Crystal & Symmetry & Method & Result \\
\hline
C$_4$H$_{11}$AuBIN$_2$ & P$\bar{1}$ & r2SCAN+rVV10 & B 2p PDOS per atom integrated over occupied states 2.1; mean energy of the filled boron 2p states measured from the valence band edge -4.86 eV; C 2p PDOS per atom integrated over occupied states 2.9; mean energy of the filled carbon 2p states measured from the valence band edge -6.19 eV; I 5p PDOS per atom integrated over occupied states 5.5; mean energy of the filled iodine 5p states measured from the valence band edge -1.78 eV \\
Ca$_3$Au$_2$Sn$_3$ & Cmcm & DFT (r2SCAN) & N_3d(E$_F$) of Ca in states/(eV·Ca atom) 0.27; N_5d(E$_F$) of Au in states/(eV·Au atom) 0.094; N_5s(E$_F$) of Sn in states/(eV·Sn atom) 0.022; N_5p(E$_F$) of Sn in states/(eV·Sn atom) 0.48 \\
Ca$_3$Mg$_4$Cu$_2$ & C2/m & DFT (r2SCAN) & average Bader volume of Ca 17.5 Å³; average Bader volume of Mg 23.8 Å³; average Bader volume of Cu 41.9 Å³ \\
YVSe$_4$ & P$\bar{1}$ & r2SCAN+rVV10 shifted to the HSE06 gap & refractive index at 589 nm at 16° to the c axis 3.16; refractive index at 589 nm in a direction 25° from the b axis 3.45; real part of the refractive index at 589 nm with the electric field 14° off the a axis 3.89 \\
La$_4$RhPtTe$_2$ & P2/m & r2SCAN+rVV10 & La 5d PDOS per atom integrated over occupied states 2.0; normalized first moment of the occupied La 5d projected density of states about E$_F$ -2.56 eV; La 4f PDOS per atom integrated over occupied states 0.2; normalized first moment of the occupied La 4f projected density of states about E$_F$ -2.24 eV; Rh 4d PDOS per atom integrated over occupied states 8.4; normalized first moment of the occupied Rh 4d projected density of states about E$_F$ -2.39 eV \\
Au$_4$In$_3$Sn & I4/mmm & DFT (r2SCAN) & unscreened plasma frequency 8.34 eV; root-mean-square Fermi velocity 12.7 ×10⁵ m/s; ρλ 9.44 ×10⁻¹⁶ Ω m²; plasma frequency along the direction where it is lowest 8.30 eV; largest principal plasma frequency 8.42 eV; resistivity scaling figure of merit ρλ for the best axis 9.22 ×10⁻¹⁶ Ω m² \\
In$_2$GaF$_5$ & I4mm & r2SCAN+rVV10 & elastic shear modulus 4.0 GPa; Young's modulus (Y) 11.1 GPa; Poisson's coefficient ν 0.38; density ρ 4.33 g/cm³; bulk modulus under hydrostatic loading 15.7 GPa; universal anisotropic index 0.07 \\
Al$_4$SnS$_7$ & Pmn2$_1$ & r2SCAN shifted to the HSE06 gap & refractive index for 589 nm light polarised parallel to the a-axis 2.31; RI at 589 nm (along b) 2.28; index of refraction for c-polarized light (589 nm) 2.34 \\